DFT results

α-quartz SiO2(0001) (9.7 geminal silanols nm⁻²), band of the antisymmetric C-H stretch of CH3 bonded to Si (6 modes per cell) at the reacting site after the step O-H* + SiMe3(NMe2) → O-SiMe3* + HNMe2, simulation cell of 1.4 nm² | r²SCAN+rVV10 (remark: such values missed their lab check in r2SCAN+rVV10; the product may have lower forms) | harmonic wavenumber (intensity-weighted mean) 3096 cm-1 | anharmonic wavenumber (Morse estimate) 2969 cm-1 | harmonic wavenumber with D in place of H 2289 cm-1